{"compound": "interstitial O at the coincidence interface of Si-terminated CoSi2(111) with bcc Ta(110)", "system": "most stable site, one solute atom per 1.22 nm², matched at 5:8 surface cells, rotated by 24.7°, Ta strained by 0.5% and -1.5%", "method": "r2SCAN meta-GGA", "remark": "an idealized interface, with no sites tried inside the Ta", "nearest Ta neighbour distance from the O solute [Å]": 2.00, "Bader charge of the oxygen solute [e]": -1.38, "Voronoi atomic volume of segregated O [Å³]": 11.3}